Calculated properties

When gaseous GaMe2(OH) (name: hydroxodimethylgallium) is calculated with r2SCAN-D4//ωB97X-D3(BJ) (remark: not checked against measurements), the VIE is 9.57 eV and the adiabatic ionization energy is 8.91 eV.
We ran r2SCAN-D4//ωB97X-D3(BJ) on gaseous SeO2Br2 (name: dibromodioxoselenium) (remark: not checked against measurements) and found that its VIE is 10.98 eV, its electron affinity (vertical) is 2.52 eV, its electron affinity E(optimized neutral) − E(optimized anion) is 3.94 eV and its anion VDE is 4.52 eV.